Simulation summary

compound	space group	case	method	remark	result
ordered Ge0.9375Si0.0625	Pm	at 3 GPa	revTPSS	-	calculated electronic band gap 0.16 eV
LiCH3O3	Pna21	-1.5% biaxial strain in the (001) plane	MACE-MPA-0+D3(BJ) (machine-learned potential)	without LO-TO splitting	maximum zone-center phonon frequency (no LO-TO splitting) 3428 1/cm